DFT results

With optB88-vdW//rev-vdW-DF2, we obtain for atomic H adsorbed on Al/Ni-terminated NiAl(110) precovered with 1.8 Ni(Cp) per nm² (1.64 nm² cell) (remark: the same calculation in rev-vdW-DF2 missed its lab check on clean surfaces) an E$_{form}$ (ref. H$_2$(g)) of -0.35 eV.
Calculations on SiFCH$_3$/Mo$_3$Si(110) (Si-terminated) with rev-vdW-DF2 (remark: this method missed its lab check) yield a formation energy w.r.t. CH$_4$(g) + SiH$_4$(g) + HF(g) + H$_2$(g) of -1.67 eV.
With optB88-vdW//rev-vdW-DF2, we obtain for Ru(PF$_3$)(ads) on CO-precovered Ru(0001) with a CO areal density of 5.9 × 10^14 cm⁻² (1.02 nm² cell) (remark: the same calculation in rev-vdW-DF2 missed its lab check on clean surfaces) a formation energy ΔE$_f$ with respect to solid ruthenium and gaseous HF, PH$_3$ and H$_2$ of -1.62 eV.
Calculations on Zn(C$_2$H$_5$)(ads) on Ir(111) with r²SCAN+rVV10//rev-vdW-DF2 (remark: the same calculation in rev-vdW-DF2 missed its lab check) yield a reaction energy of formation from solid zinc, gaseous CH$_4$ and gaseous H$_2$ of 0.45 eV.
With RPBE//rev-vdW-DF2, we obtain for SiCH3 on Si-terminated hexagonal MoSi2(10-11) (remark: the same calculation in rev-vdW-DF2 missed its lab check) a formation energy (gas-phase references: CH$_4$, SiH$_4$, H$_2$) of -0.22 eV.
With DFT (r2SCAN), we obtain for a-InGaZnO$_4$ (cooled at 3 K/ps) with interstitial O (at a site where it rests at charge 0 as a peroxide ion, with O bonded to Ga at 1.93 Å, Ga at 1.94 Å, and O bonded to In at 2.25 Å, Zn at 2.38 Å, Fermi level at the conduction band minimum, against ½O2) (remark: a learned potential made the glass; not checked against measurements, and a related check on crystals missed; a single hole may be bound too weakly; one site in one model) a formation energy at charge -1 of 0.15 eV.
Calculations on Al(CH3CH(CH2)CH3)3Cl adsorbed on Al/Sc-terminated Al3Sc(111) with r²SCAN+rVV10//rev-vdW-DF2 (remark: the same calculation in rev-vdW-DF2 missed its lab check) yield a formation energy ΔE$_f$ with respect to solid aluminum and gaseous CH$_4$, HCl and H$_2$ of 5.83 eV.
With r²SCAN+rVV10//rev-vdW-DF2, we obtain for RuH$_2$ adsorption on Ru/Si-terminated CsCl-type RuSi(110) (remark: the same calculation in rev-vdW-DF2 missed its lab check) a formation energy relative to Ru(s) and H$_2$(g) of 0.59 eV.
With HISS, we obtain for one added water molecule (whole or as two hydroxyls) in amorphous In-Zn oxide (In:Zn = 2:1) (at a site beside a void where it rests at charge 0 as two hydroxyls, with O bonded to Zn at 2.00 Å, In at 2.17 Å, In at 2.56 Å, and O bonded to Zn at 1.93 Å, Zn at 1.98 Å, In at 2.55 Å, Fermi level at the conduction band minimum, against water vapour) (remark: a learned potential made the glass; not checked against measurements, and a related check on crystals missed; without dispersion; one site in one model) a formation energy at charge 0 of -1.35 eV.
Calculations on CH/NiSi$_2$(111) (Si-terminated) with r²SCAN+rVV10//rev-vdW-DF2 (remark: the same calculation in rev-vdW-DF2 missed its lab check) yield a ΔE$_f$ [CH$_4$(g)/H$_2$(g) reference] of 2.12 eV.
With r²SCAN+rVV10//rev-vdW-DF2, we obtain for CCN(ads) on Rh(211) (remark: the same calculation in rev-vdW-DF2 missed its lab check; the slab's lower magnetic state isn't used) a formation energy (gas-phase references: CH$_4$, NH$_3$, H$_2$) of 3.50 eV.
With HISS, we obtain for interstitial O$_2$ in amorphous In-Ga-O (In:Ga = 1:1) (at a site beside a void where it rests at charge 0 as a triplet O2 molecule, with O bonded to no metal, and O bonded to no metal, Fermi level at the conduction band minimum, against O2 gas) (remark: a learned potential made the glass; not checked against measurements, and a related check on crystals missed; without dispersion; one site in one model) a formation energy at charge 0 of 1.23 eV, a formation energy at charge -1 of 0.17 eV and a formation energy at charge -2 of -0.70 eV.
Calculations on one added water molecule (whole or as two hydroxyls) in amorphous In-Zn oxide (In:Zn = 1:3) (at a site beside a void where it rests at charge 0 as two hydroxyls, with O bonded to Zn at 2.01 Å, Zn at 2.04 Å, Zn at 2.06 Å, and O bonded to Zn at 2.04 Å, Zn at 2.08 Å, Zn at 2.09 Å, Fermi level at the conduction band minimum, against water vapour) with hybrid DFT (HSE06) (remark: a learned potential made the glass; not checked against measurements, and a related check on crystals missed; without dispersion; one site in one model) yield a formation energy at charge 0 of -1.33 eV.
Calculations on hydrogen interstitial close to the amorphous HfO$_2$/amorphous InGaZnO$_4$ interface (5.6 Å into the amorphous HfO2 from interface 2, bonded to 1 O at charge +1, bonded to 2 Hf at charge -1, Fermi level at the VBM of amorphous InGaZnO4, against H2 molecules) with DFT (r2SCAN) (remark: one site in one model; not checked against measurements) yield a formation energy of the defect with charge q = +1 of -2.30 eV and a formation energy of the defect with charge q = -1 of 3.32 eV.
With optB88-vdW//rev-vdW-DF2, we obtain for N(CH$_3$)$_2$ adsorbed on Si-terminated C54 TiSi$_2$(111) with 8.8 × 10¹⁴ atoms/cm² of predeposited Si (1.36 nm² cell) (remark: the same calculation in rev-vdW-DF2 missed its lab check on clean surfaces) a formation energy (gas-phase references: CH$_4$, NH$_3$, H$_2$) of 1.02 eV and a change in adsorption energy relative to the clean surface (positive = weaker binding) of 0.11 eV.
Calculations on COH on Al/Co-terminated CoAl(110) with RPBE//rev-vdW-DF2 (remark: the same calculation in rev-vdW-DF2 missed its lab check) yield a formation energy (gas-phase references: CH$_4$, H$_2$O, H$_2$) of 1.57 eV.